r2SCAN meta-GGA gives Ti3Ta2C4 in C2/m a single-crystal elastic constant C11 of 417 GPa, a single-crystal elastic constant C12 of 117 GPa, a single-crystal elastic constant C13 of 150 GPa, a single-crystal elastic constant C22 of 464 GPa, a single-crystal elastic constant C23 of 109 GPa and a single-crystal elastic constant C33 of 495 GPa.
r2SCAN meta-GGA predicts that SrLaAuIn in #216 has a single-crystal elastic constant C11 of 59.1 GPa, a single-crystal elastic constant C12 of 42.7 GPa and a single-crystal elastic constant C44 of 23.5 GPa.
r2SCAN meta-GGA predicts that Gd(SO<sub>4</sub>)Cl in #14 has a single-crystal elastic constant C11 of 119 GPa, a single-crystal elastic constant C12 of 49.3 GPa, a single-crystal elastic constant C13 of 19.3 GPa, a single-crystal elastic constant C22 of 164 GPa, a single-crystal elastic constant C23 of 48.1 GPa and a single-crystal elastic constant C33 of 119 GPa.
r2SCAN+U predicts that Bi<sub>2</sub>FeTiO<sub>6</sub> in #1 has a single-crystal elastic constant C44 of 33.4 GPa, a single-crystal elastic constant C55 of 41.4 GPa, a single-crystal elastic constant C66 of 35.5 GPa, a single-crystal elastic constant C14 of -8.3 GPa, a single-crystal elastic constant C15 of -9.4 GPa and a single-crystal elastic constant C16 of 0.9 GPa.